With AM05, we obtain for InPd [R-3m] (remark: doubtful: it includes the strain energy of another functional's geometry) a total energy with respect to the P213 structure of 148.0 meV per atom.
Calculations on CoSi [P63/mmc] with AM05 (remark: doubtful: it includes the strain energy of another functional's geometry) yield a total energy with respect to the P213 structure of 355.8 meV per atom.